Computed values

Compound & Symmetry & Functional & Screening parameter μ [Å⁻¹] \\
\hline
tetragonal Cs$_2$CaH$_4$ & I4/mmm, tetragonal & a fit to the RPA's screening (on r²SCAN's bands) & 1.17 \\
Li2TeI6 & P-31m & a fit to the RPA's screening (on r²SCAN's bands) & 1.12 \\
orthorhombic CdP$_2$ & - & a fit to the RPA's screening (on r²SCAN's bands) & 1.21 \\
trigonal RaSr$_2$I$_6$ & P$\bar{3}$1m, trigonal & a fit to the RPA's screening (on r²SCAN's bands) & 1.12 \\
tetragonal Tl$_2$HgCl$_4$ & P4/mmm, tetragonal & a fit to the RPA's screening (on r²SCAN's bands) & 1.19 \\
rhombohedral NaPF$_6$ & R3, rhombohedral & a fit to the RPA's screening (on r²SCAN's bands) & 1.49 \\
monoclinic (NH$_4$)$_2$Se$_4$ & C2, monoclinic & a fit to the RPA's screening (on r²SCAN's bands) & 1.14 \\
rhombohedral Cs$_2$HBr & R$\bar{3}$m, rhombohedral & a fit to the RPA's screening (on r²SCAN's bands) & 1.14 \\